First-principles data

RuO4 adsorbed on θ-TaN(0001) terminated by a complete layer of NH at the sites of the next N, coverage 1.12 per nm², intact / vdW-DF2 (remark: an idealized termination; a bond of the surface opens) / shortest O-Ta bond length between adsorbate and surface: 1.96 Å